Calculated properties

When PdAu2Se in Cmcm, orthorhombic is calculated with r2SCAN, the formation energy is 0.00 eV atom⁻¹.
When PuIr3B2 in P6/mmm, hexagonal is calculated with LDA (remark: doubtful: it includes the strain energy of another functional's geometry), the formation energy is -0.54 eV atom⁻¹.
We ran PET-OMat-S (machine-learned potential) on TiNbMoCu in Pmmm (1 + 1 superlattice) and found that its formation energy is -0.07 eV atom⁻¹.
When SrMg2Cu in Cmcm, orthorhombic is calculated with LDA (remark: doubtful: it includes the strain energy of another functional's geometry), the formation energy is -0.08 eV atom⁻¹.
We ran r2SCAN on Ti2Pd2SiGe in P21/m, monoclinic (2/2 SL) and found that its formation energy is -0.81 eV atom⁻¹.
When Nb4Co6SiGe in P-3m1, trigonal (1/1 SL) is calculated with WC (remark: doubtful: it includes the strain energy of another functional's geometry), the formation energy is -0.43 eV atom⁻¹.
We ran revTPSS on C15 NbCr2 and found that its formation energy is -0.01 eV atom⁻¹. Measurements on it find a formation enthalpy of -20.9 kJ/mol.
When NaLiB2C2 in P-6m2 (2 + 2 superlattice) is calculated with r2SCAN, the formation energy is -0.33 eV atom⁻¹.